HSE06 ΔSCF on r2SCAN+rVV10 geometries gives a surface Si atom (bonded to 3 Si, and to Mo of the adsorbate; 0.3 Å below the adsorbate-free surface's top heavy atom) beside reacted MoOCl4 (split into Cl2MoO (on Si) and 2 × Cl (on Si)) on clean Si(100)-p(2×2) with buckled dimers (coverage 0.85 × 10¹⁴ cm⁻²) (remark: its lab check passed, but had no case like this; other products may be lower) a Si 2p3/2 binding energy (referenced to the vacuum level of the adsorbate-free surface, calibrated to one measured line) of 104.50 eV and a Si 2p3/2 relative binding energy (substrate line set to zero) of 0.21 eV.
HSE06 ΔSCF on r2SCAN+rVV10 geometries predicts that a surface Si atom (bonded to 3 O, and to F of the adsorbate; 1.2 Å below the adsorbate-free surface's top heavy atom) beside reacted hexafluorobutadiene (split into C5H3F5 (with CH3 from the slab, with no bond to the surface) and F (on Si)) on CH₃-functionalized a-SiO₂ with 4.1 Si-CH₃ sites per nm² (coverage 0.69 × 10¹⁴ cm⁻²) (remark: its lab check passed, but had no case like this; one small patch, and a learned potential made the glass; other products may be lower) has a Si 2p3/2 binding energy (referenced to the vacuum level of the adsorbate-free surface, calibrated to one measured line) of 108.76 eV and a Si 2p3/2 relative binding energy (substrate line set to zero) of 0.65 eV.
r2SCAN ΔSCF on r2SCAN+rVV10 geometries predicts that a surface Si atom (bonded to 3 N, and to O of the adsorbate; 1.4 Å below the adsorbate-free surface's top heavy atom) beside reacted MeSO3H (split into CH3O3S (on Si) and H (on N)) on amorphous Si₃N₄ bearing 4.3 NH₂ groups and 4.3 NH groups per square nanometer (coverage 0.86 × 10¹⁴ cm⁻²) (remark: its lab check passed, but had no case like this; one small patch, and a learned potential made the glass; the surface is metastable, as it has a lower form; other products may be lower) has a Si 2p3/2 binding energy (referenced to the vacuum level of the adsorbate-free surface, calibrated to one measured line) of 106.30 eV, a Si 2p3/2 relative binding energy (substrate line set to zero) of 1.06 eV, an initial-state Si 2p3/2 chemical shift referenced to the substrate signal of 0.70 eV and a Si 2p3/2 core-level shift from the substrate line (final-state part only) of 0.36 eV.